| formula | theory | remark | result |
|---|---|---|---|
| HoTl (110) on a monoclinic HfZrO₄ (001) [ferroelectric hafnia (100)] substrate, lattice match 4 | r2SCAN+rVV10 | - | shortest film–substrate distance 2.10 Å; interface dipole -0.326 eV |
| Li₃Sb (111) covered by Ta₂C (0001) | r2SCAN+rVV10 with HSE06 band edges | this method failed a lab check: a barrier's change between two metals on one substrate | φ_Bn -0.00553 eV; φ_Bp 1.03 eV |